single ruthenium adatom on Mo(110) whose surface layer is a quarter Ge
functional: transition-state theory on r2SCAN+rVV10
remark: not checked against measurements; the added element's arrangement is assumed; the prefactor is assumed, and may be tenfold off
per-path rate constant for adatom exchange with a surface atom at 25 °C: 53000 s⁻¹
per-path rate constant for adatom exchange with a surface atom at 100 °C: 1.7e+06 s⁻¹
per-path rate constant for adatom exchange with a surface atom at 250 °C: 8.7e+07 s⁻¹
per-path rate constant for adatom exchange with a surface atom at 400 °C: 7.8e+08 s⁻¹

single cobalt adatom on Cu(100) whose surface layer is a quarter Si
functional: transition-state theory on RPBE with r2SCAN+rVV10's prefactor
remark: not checked against measurements; the adatom is metastable, as it's lower once it enters or rearranges the surface; the added element's arrangement is assumed; the prefactor is assumed, and may be tenfold off; only a scale, as the barrier is under 3 kT
per-path rate constant for adatom exchange with a surface atom at 25 °C: 9e+11 s⁻¹
per-path rate constant for adatom exchange with a surface atom at 100 °C: 1.3e+12 s⁻¹
per-path rate constant for adatom exchange with a surface atom at 250 °C: 1.9e+12 s⁻¹
per-path rate constant for adatom exchange with a surface atom at 400 °C: 2.3e+12 s⁻¹

a single Cu adatom on W(110) with Ag in a quarter of its top layer
functional: transition-state theory on RPBE with r2SCAN+rVV10's prefactor
remark: not checked against measurements; the added element's arrangement is assumed; the prefactor is assumed, and may be tenfold off
per-path rate constant for adatom exchange with a surface atom at 25 °C: 300000 s⁻¹
per-path rate constant for adatom exchange with a surface atom at 100 °C: 7.1e+06 s⁻¹
per-path rate constant for adatom exchange with a surface atom at 250 °C: 2.6e+08 s⁻¹
per-path rate constant for adatom exchange with a surface atom at 400 °C: 2e+09 s⁻¹